Computed values

We ran PBEsol0 on La2 O6 Pb1 Sn1 (R3, No. 146) and found that its calculated band gap is 4.59 eV.

When a (110)-oriented surface of Al3 Co2 Ti1 (P4/mmm, No. 123) (7.9 Å thick film) is calculated with PBEsol, the calculated band gap is 0.00 eV.

We ran PBEsol on Mn3B4 (C2/m) and found that its calculated band gap is 0.00 eV. In experiments on Mn3B4 (Immm), the band gap is 0 eV (metallic, no gap).

When a (110)-oriented surface of Co1 Cr1 Ti2 (Fm-3m, No. 225) (4.2 Å thick film) is calculated with PBEsol, the calculated band gap is 0.00 eV.